Relaxed structures from a DFT study of these cases:
- the reaction Ca* + TMEDA(g) → Ca(TMEDA)* (TMEDA = tetramethylethylenediamine) at a top Ca atom (originally bonded to 7 F) on CaF2(111)
- the reaction Ca(TMEDA)* + 2 F* → Ca vacancy + CaF2(TMEDA)(g) (TMEDA = tetramethylethylenediamine) at a top Ca atom (originally bonded to 7 F) on CaF2(111)
- the reaction Ca* + 2 F* → Ca vacancy + CaF2(g) at a top Ca atom (originally bonded to 7 F) on CaF2(111)
- the reaction Ca* + 2 F* + TMEDA(g) → Ca vacancy + CaF2(TMEDA)(g) (TMEDA = tetramethylethylenediamine) at a top Ca atom (originally bonded to 7 F) on CaF2(111)
- the etch reaction CaF2(s) + TMEDA(g) → CaF2(TMEDA)(g) (TMEDA = tetramethylethylenediamine) of bulk CaF2 (Fm-3m)
- a top Ca atom (originally bonded to 7 F) carrying 1 TMEDA (TMEDA = tetramethylethylenediamine) on CaF2(111)

They can include metastable forms and reference structures, such as a clean host or a free molecule. Learned potentials proposed many of the starting structures, and made any amorphous part.

A slab (C6Ca36F72H16N2), relaxed in r2SCAN+rVV10 with the first 24 atoms held:
132
Lattice="13.2681 0 0 6.634 11.4905 0 0 0 27.5" pbc="T T F"
F -0.001 0 6.001
F 6.634 0 6
F 3.317 1.915 6
F 9.951 1.915 6.001
F 6.633 3.83 6
F 13.267 3.83 6.002
F 3.317 5.744 6
F 9.951 5.745 6
F 6.634 7.66 6.001
F 13.268 7.66 6.001
F 9.951 9.575 6.001
F 16.585 9.576 6.001
Ca 2.211 -0.001 6.802
Ca 8.845 0 6.802
Ca 5.528 1.914 6.802
Ca 12.162 1.915 6.802
Ca 2.211 3.83 6.802
Ca 8.845 3.83 6.802
Ca 5.528 5.745 6.802
Ca 12.162 5.745 6.802
Ca 8.845 7.66 6.802
Ca 15.479 7.66 6.802
Ca 5.528 9.575 6.802
Ca 12.162 9.575 6.802
F 11.059 -0.001 7.596
F 1.105 1.913 7.596
F 7.739 1.915 7.589
F 4.423 3.831 7.588
F 11.056 3.83 7.588
F 7.74 5.744 7.588
F 14.374 5.744 7.589
F 11.055 7.662 7.596
F 17.689 7.66 7.589
F 7.741 9.578 7.602
F 14.373 9.575 7.589
F 11.055 11.487 7.594
F 2.211 -0.001 9.143
F 5.524 1.907 9.131
F 12.163 1.913 9.137
F 2.209 3.825 9.135
F 8.845 3.829 9.132
F 5.527 5.746 9.131
F 12.159 5.751 9.133
F 8.84 7.668 9.139
F 15.479 7.66 9.131
F 5.536 9.576 9.139
F 12.163 9.574 9.137
F 15.487 11.489 9.132
Ca 7.738 1.91 9.91
Ca 14.364 1.902 9.937
Ca 4.421 3.829 9.908
Ca 11.055 3.833 9.909
Ca 7.736 5.746 9.911
Ca 14.372 5.744 9.912
Ca 11.046 7.676 9.936
Ca 17.69 7.662 9.912
Ca 14.379 9.576 9.914
Ca 11.054 11.475 9.934
Ca 17.71 11.485 9.938
Ca 7.747 9.59 9.963
F 3.319 1.912 10.705
F 9.951 1.909 10.705
F 6.627 3.818 10.696
F 13.262 3.837 10.699
F 16.581 5.741 10.705
F 9.946 5.757 10.699
F 6.631 7.663 10.708
F 13.267 7.66 10.709
F 9.948 9.576 10.747
F 16.594 9.575 10.707
F 13.28 11.487 10.702
F 0.002 0.003 10.754
F 7.732 1.915 12.247
F 4.425 3.839 12.245
F 11.04 3.851 12.228
F 7.719 5.712 12.228
F 14.376 5.741 12.249
F 17.673 7.647 12.241
F 14.398 9.572 12.24
F 14.361 1.946 12.271
F 11.063 7.662 12.288
F 7.726 9.58 12.321
F 11.101 11.485 12.265
F 17.693 11.475 12.287
Ca 3.332 1.933 13
Ca 9.936 1.917 13.014
Ca 6.63 3.826 13.033
Ca 13.257 3.841 13.018
Ca 9.942 5.736 13.012
Ca 16.581 5.743 13.036
Ca 6.611 7.645 13.011
Ca 13.282 7.655 13.026
Ca 16.587 9.568 13.037
Ca 13.285 11.486 13.03
Ca 13.269 0.006 13.181
Ca 9.97 9.578 13.168
F 2.267 0.066 13.748
F 12.1 1.967 13.792
F 8.841 3.828 13.85
F 8.783 7.59 13.786
F 8.847 0.003 13.864
F 5.529 1.92 13.863
F 15.479 3.833 13.867
F 5.519 5.738 13.851
F 12.161 5.744 13.861
F 15.48 7.651 13.856
F 5.496 9.515 13.884
F 12.256 9.564 13.853
H 7.891 9.391 15.475
H 14.106 2.193 15.835
H 11.225 7.867 15.788
H 2.283 0.394 15.906
H 9.497 7.475 15.854
N 9.937 9.525 15.861
N 0.247 0.185 16.02
H 12.37 1.943 16.068
C 10.265 8.145 16.229
H 11.91 10.047 16.233
H 10.827 11.427 16.152
C 8.537 9.799 16.26
C 13.357 1.599 16.365
H 5.915 9.85 16.425
H 18.128 11.256 16.355
C 10.918 10.401 16.504
C 8.22 11.276 16.471
C 19.104 10.902 16.69
H 8.304 9.242 17.181
H 10.338 8.033 17.323
H 13.49 1.761 17.447
H 1.704 0.038 17.539
H 10.825 10.391 17.602
H 19.16 11.01 17.786

A slab (C6Ca36F72H16N2), relaxed in r2SCAN+rVV10 with the first 24 atoms held:
132
Lattice="13.2681 0 0 6.634 11.4905 0 0 0 27.5" pbc="T T F"
F -0.001 0 6.001
F 6.634 0 6
F 3.317 1.915 6
F 9.951 1.915 6.001
F 6.633 3.83 6
F 13.267 3.83 6.002
F 3.317 5.744 6
F 9.951 5.745 6
F 6.634 7.66 6.001
F 13.268 7.66 6.001
F 9.951 9.575 6.001
F 16.585 9.576 6.001
Ca 2.211 -0.001 6.802
Ca 8.845 0 6.802
Ca 5.528 1.914 6.802
Ca 12.162 1.915 6.802
Ca 2.211 3.83 6.802
Ca 8.845 3.83 6.802
Ca 5.528 5.745 6.802
Ca 12.162 5.745 6.802
Ca 8.845 7.66 6.802
Ca 15.479 7.66 6.802
Ca 5.528 9.575 6.802
Ca 12.162 9.575 6.802
F 11.056 0 7.59
F 1.105 1.914 7.59
F 7.739 1.917 7.589
F 4.422 3.831 7.59
F 11.056 3.829 7.591
F 7.739 5.745 7.589
F 14.374 5.744 7.59
F 11.055 7.662 7.599
F 17.689 7.659 7.589
F 7.744 9.575 7.599
F 14.373 9.575 7.587
F 11.055 11.487 7.597
F 2.211 0 9.14
F 8.845 0.001 9.131
F 5.523 1.91 9.133
F 12.165 1.914 9.134
F 2.21 3.827 9.132
F 8.846 3.833 9.133
F 5.53 5.747 9.133
F 12.159 5.749 9.136
F 8.844 7.658 9.139
F 15.476 7.659 9.133
F 5.537 9.574 9.134
F 12.162 9.574 9.138
Ca 11.06 -0.001 9.916
Ca 1.105 1.916 9.919
Ca 7.737 1.917 9.914
Ca 4.422 3.828 9.917
Ca 11.058 3.832 9.918
Ca 7.738 5.744 9.916
Ca 14.37 5.743 9.916
Ca 4.424 7.66 9.915
Ca 11.046 7.675 9.946
Ca 7.76 9.575 9.948
Ca 14.372 9.575 9.91
Ca 11.046 11.476 9.945
F 6.631 0.004 10.706
F 3.318 1.915 10.714
F 9.95 1.918 10.705
F 6.628 3.823 10.703
F 13.265 3.834 10.706
F 3.314 5.74 10.704
F 9.953 5.748 10.716
F 6.637 7.664 10.715
F 13.26 7.658 10.711
F 9.951 9.572 10.746
F 16.595 9.576 10.694
F 6.638 11.484 10.717
F 11.051 0.013 12.246
F 7.746 1.924 12.248
F 14.365 1.932 12.242
F 7.727 5.721 12.237
F 17.678 7.644 12.243
F 14.397 9.575 12.223
F 4.425 3.835 12.255
F 11.06 3.825 12.256
F 14.374 5.742 12.251
F 11.048 7.666 12.305
F 7.758 9.574 12.308
F 11.05 11.488 12.29
Ca 6.647 0.011 13.015
Ca 13.266 0.012 13.033
Ca 3.319 1.923 13.033
Ca 9.953 1.915 13.04
Ca 6.633 3.828 13.039
Ca 13.269 3.832 13.041
Ca 3.315 5.743 13.039
Ca 9.944 5.732 13.034
Ca 6.626 7.644 13.029
Ca 13.276 7.656 13.024
Ca 16.575 9.574 13.016
Ca 9.948 9.568 13.223
F 8.847 0.002 13.843
F 15.476 7.66 13.848
F 12.26 9.601 13.805
F 18.761 9.571 13.783
F 2.192 0.078 13.858
F 5.536 1.919 13.855
F 12.163 1.913 13.859
F 8.846 3.826 13.853
F 15.478 3.834 13.852
F 5.523 5.743 13.855
F 12.166 5.741 13.857
F 8.796 7.568 13.86
H 7.403 9.765 15.194
H 10.733 7.391 15.803
H 12.03 8.606 15.807
H 5.568 8.211 15.887
N 10.089 9.388 15.918
H 18.345 10.73 15.947
H 11.575 10.856 15.905
H 9.936 11.481 16.111
C 11.064 8.339 16.23
H 8.621 8.006 16.349
C 7.658 9.922 16.257
C 10.613 10.674 16.384
H 7.928 10.974 16.369
C 8.842 9.04 16.615
C 5.938 8.354 16.919
C 18.775 10.705 16.963
H 6.665 7.573 17.141
N 6.516 9.672 17.122
H 12.577 0.192 17.178
H 11.177 8.209 17.317
H 10.759 10.679 17.476
H 5.093 8.223 17.596
H 8.996 9.084 17.707
H 17.962 10.531 17.67

A slab (C6Ca36F72H16N2), relaxed in r2SCAN+rVV10 with the first 24 atoms held:
132
Lattice="13.2681 0 0 6.634 11.4905 0 0 0 27.5" pbc="T T F"
F -0.001 0 6.001
F 6.634 0 6
F 3.317 1.915 6
F 9.951 1.915 6.001
F 6.633 3.83 6
F 13.267 3.83 6.002
F 3.317 5.744 6
F 9.951 5.745 6
F 6.634 7.66 6.001
F 13.268 7.66 6.001
F 9.951 9.575 6.001
F 16.585 9.576 6.001
Ca 2.211 -0.001 6.802
Ca 8.845 0 6.802
Ca 5.528 1.914 6.802
Ca 12.162 1.915 6.802
Ca 2.211 3.83 6.802
Ca 8.845 3.83 6.802
Ca 5.528 5.745 6.802
Ca 12.162 5.745 6.802
Ca 8.845 7.66 6.802
Ca 15.479 7.66 6.802
Ca 5.528 9.575 6.802
Ca 12.162 9.575 6.802
F 11.056 0 7.589
F 1.106 1.914 7.588
F 7.74 1.916 7.587
F 4.423 3.829 7.588
F 11.057 3.83 7.589
F 7.739 5.744 7.588
F 14.372 5.747 7.595
F 4.422 7.66 7.587
F 11.058 7.662 7.602
F 7.742 9.574 7.596
F 14.372 9.573 7.596
F 11.054 11.488 7.594
F 2.21 -0.001 9.137
F 5.524 1.908 9.131
F 12.162 1.915 9.131
F 8.847 3.83 9.13
F 15.473 3.836 9.132
F 5.528 5.745 9.131
F 12.16 5.752 9.14
F 8.854 7.66 9.139
F 15.478 7.659 9.137
F 5.535 9.575 9.132
F 12.161 9.575 9.142
F 15.476 11.486 9.134
Ca 7.739 1.913 9.908
Ca 14.371 1.921 9.914
Ca 4.419 3.826 9.91
Ca 11.059 3.83 9.913
Ca 7.742 5.743 9.911
Ca 14.36 5.76 9.939
Ca 4.426 7.661 9.908
Ca 7.758 9.574 9.936
Ca 14.367 9.56 9.938
Ca 11.044 11.48 9.934
Ca 17.69 11.488 9.912
Ca 11.066 7.674 9.964
F 6.631 0.001 10.704
F 3.308 1.925 10.7
F 9.95 1.91 10.703
F 6.628 3.818 10.695
F 13.263 3.837 10.708
F 9.955 5.745 10.71
F 16.58 5.742 10.706
F 6.647 7.662 10.699
F 9.952 9.573 10.748
F 16.594 9.574 10.699
F 6.633 11.489 10.709
F 13.269 7.664 10.752
F 7.748 1.923 12.244
F 14.36 1.933 12.239
F 4.428 3.825 12.246
F 11.054 3.81 12.242
F 7.721 5.712 12.228
F 4.449 7.657 12.227
F 4.395 0.036 12.264
F 11.051 0.001 12.25
F 14.358 5.74 12.288
F 11.068 7.651 12.323
F 7.737 9.581 12.288
F 14.407 9.581 12.27
Ca 6.642 0.023 12.998
Ca 13.257 0.01 13.026
Ca 3.307 1.927 13.029
Ca 9.95 1.911 13.039
Ca 6.633 3.826 13.033
Ca 13.262 3.829 13.04
Ca 3.327 5.733 13.013
Ca 9.949 5.719 13.014
Ca 6.63 7.649 13.013
Ca 16.599 9.572 13.019
Ca 13.271 7.668 13.187
Ca 9.942 9.593 13.167
F 12.192 9.658 13.746
F 8.815 7.572 13.79
F 15.557 7.631 13.792
F 8.847 0.001 13.87
F 2.154 0.072 13.854
F 5.533 1.919 13.862
F 12.156 1.912 13.857
F 2.216 3.83 13.859
F 8.843 3.82 13.852
F 5.528 5.741 13.85
F 12.127 5.688 13.892
F 5.526 9.572 13.862
H 10.851 7.717 15.464
H 14.756 9.527 15.819
H 7.835 9.807 15.8
H 8.377 8.121 15.872
N 9.919 9.542 15.861
H 12.476 9.864 15.908
N 13.325 8 16.021
H 15.422 7.904 16.054
H 11.103 11.282 16.133
H 2.729 0.015 16.235
C 8.565 9.126 16.241
C 10.869 8.476 16.254
H 13.986 6.046 16.371
C 14.628 8.582 16.354
H 12.239 6.25 16.464
C 12.303 8.953 16.471
C 10.18 10.835 16.499
C 13.192 6.715 16.707
H 10.51 7.984 17.172
H 8.439 9.138 17.335
H 14.708 8.784 17.434
H 12.458 9.181 17.54
H 10.231 10.754 17.596
H 13.273 6.831 17.801

A slab (C6Ca36F72H16N2), relaxed in r2SCAN+rVV10 with the first 24 atoms held:
132
Lattice="13.2681 0 0 6.634 11.4905 0 0 0 27.5" pbc="T T F"
F -0.001 0 6.001
F 6.634 0 6
F 3.317 1.915 6
F 9.951 1.915 6.001
F 6.633 3.83 6
F 13.267 3.83 6.002
F 3.317 5.744 6
F 9.951 5.745 6
F 6.634 7.66 6.001
F 13.268 7.66 6.001
F 9.951 9.575 6.001
F 16.585 9.576 6.001
Ca 2.211 -0.001 6.802
Ca 8.845 0 6.802
Ca 5.528 1.914 6.802
Ca 12.162 1.915 6.802
Ca 2.211 3.83 6.802
Ca 8.845 3.83 6.802
Ca 5.528 5.745 6.802
Ca 12.162 5.745 6.802
Ca 8.845 7.66 6.802
Ca 15.479 7.66 6.802
Ca 5.528 9.575 6.802
Ca 12.162 9.575 6.802
F 11.056 0 7.589
F 1.106 1.914 7.589
F 7.74 1.916 7.588
F 4.423 3.829 7.588
F 11.057 3.83 7.589
F 7.739 5.744 7.587
F 14.372 5.747 7.596
F 4.422 7.66 7.587
F 11.059 7.662 7.602
F 7.742 9.575 7.595
F 14.373 9.574 7.596
F 11.054 11.488 7.594
F 5.523 1.907 9.131
F 12.162 1.914 9.131
F 8.847 3.829 9.13
F 15.473 3.837 9.131
F 5.527 5.745 9.131
F 12.16 5.752 9.14
F 8.854 7.66 9.138
F 15.479 7.66 9.137
F 5.536 9.575 9.133
F 12.161 9.575 9.142
F 8.844 11.489 9.138
F 15.476 11.486 9.135
Ca 7.739 1.913 9.909
Ca 14.371 1.921 9.915
Ca 4.419 3.826 9.91
Ca 11.059 3.83 9.913
Ca 7.742 5.742 9.91
Ca 14.36 5.759 9.939
Ca 4.426 7.661 9.908
Ca 7.758 9.574 9.936
Ca 14.368 9.561 9.937
Ca 11.044 11.48 9.934
Ca 17.691 11.488 9.913
Ca 11.067 7.674 9.964
F -0.001 0 10.711
F 6.631 0 10.705
F 3.307 1.925 10.701
F 9.95 1.91 10.705
F 6.626 3.818 10.695
F 13.263 3.836 10.708
F 9.954 5.744 10.707
F 16.58 5.742 10.706
F 6.647 7.662 10.698
F 9.953 9.572 10.749
F 16.595 9.575 10.7
F 13.271 7.665 10.752
F 7.746 1.923 12.244
F 14.36 1.934 12.243
F 4.426 3.823 12.248
F 11.055 3.81 12.243
F 7.721 5.71 12.226
F 4.45 7.658 12.227
F 4.393 0.038 12.264
F 11.052 0 12.252
F 14.358 5.738 12.286
F 11.07 7.649 12.321
F 7.737 9.582 12.287
F 14.407 9.58 12.273
Ca 6.641 0.024 13.001
Ca 13.258 0.009 13.028
Ca 3.306 1.927 13.032
Ca 9.95 1.911 13.041
Ca 6.633 3.826 13.032
Ca 13.261 3.83 13.042
Ca 3.326 5.732 13.014
Ca 9.95 5.719 13.011
Ca 6.63 7.648 13.011
Ca 16.601 9.572 13.019
Ca 13.274 7.669 13.184
Ca 9.941 9.59 13.167
F 12.188 9.66 13.744
F 5.53 5.741 13.848
F 8.816 7.571 13.78
F 15.559 7.629 13.789
F 8.846 0.003 13.869
F 2.155 0.07 13.859
F 5.532 1.919 13.864
F 12.155 1.913 13.858
F 8.842 3.82 13.853
F 15.48 3.834 13.867
F 12.128 5.69 13.891
F 5.529 9.572 13.863
H 10.866 7.684 15.467
H 14.746 9.561 15.792
H 7.826 9.735 15.811
H 8.392 8.056 15.881
N 9.915 9.5 15.868
H 12.462 9.856 15.907
N 13.344 8.007 16.001
H 15.443 7.95 16.032
H 11.08 11.251 16.15
C 8.568 9.063 16.25
H 9.338 11.456 16.247
H 14.052 6.068 16.335
C 10.88 8.444 16.256
C 14.637 8.615 16.33
H 12.302 6.229 16.428
C 12.308 8.938 16.465
C 10.16 10.793 16.511
C 13.243 6.714 16.677
H 10.529 7.949 17.175
H 8.444 9.073 17.344
H 14.714 8.823 17.409
H 12.468 9.163 17.534
H 10.21 10.708 17.608
H 13.321 6.822 17.772

A molecule (C6CaF2H16N2), relaxed in r2SCAN+rVV10:
27
C6CaF2H16N2
Ca -1.323 -0.827 1.339
F -0.809 -2.117 2.819
F -2.854 0.149 0.363
N 0.079 1.218 0.932
C 1.379 1.34 1.591
C -0.778 2.352 1.298
C 0.208 1.162 -0.534
C 0.818 -0.138 -1.031
N -0.04 -1.307 -0.779
C -1.111 -1.392 -1.782
C 0.755 -2.537 -0.792
H 2.005 0.474 1.384
H 1.232 1.392 2.669
H 1.912 2.246 1.266
H -1.765 2.205 0.86
H -0.351 3.306 0.953
H -0.874 2.398 2.384
H -0.797 1.282 -0.944
H 0.817 2.006 -0.896
H 1.033 -0.044 -2.107
H 1.776 -0.314 -0.538
H -1.727 -2.269 -1.578
H -0.696 -1.486 -2.796
H -1.758 -0.519 -1.717
H 0.108 -3.392 -0.596
H 1.511 -2.497 -0.008
H 1.252 -2.692 -1.76

A molecule (C6CaF2H16N2), relaxed in r2SCAN+rVV10:
27
C6CaF2H16N2
Ca -1.546 -1.437 -0.224
F -1.604 -2.331 -2.056
F -2.712 -1.684 1.43
N 0.052 -0.255 1.416
C -0.914 0.655 2.042
C 0.572 -1.171 2.431
C 1.136 0.484 0.763
C 0.664 1.189 -0.502
N -0.03 0.275 -1.413
C -0.747 1.009 -2.456
C 0.905 -0.664 -2.044
H -1.717 0.063 2.479
H -0.432 1.28 2.809
H -1.355 1.317 1.294
H -0.261 -1.73 2.857
H 1.091 -0.636 3.24
H 1.276 -1.869 1.975
H 1.928 -0.228 0.521
H 1.579 1.229 1.443
H 1.53 1.661 -0.992
H -0.028 1.994 -0.246
H -1.283 0.294 -3.081
H -1.462 1.696 -2.002
H -0.063 1.592 -3.091
H 1.667 -0.131 -2.631
H 1.417 -1.259 -1.286
H 0.339 -1.345 -2.678
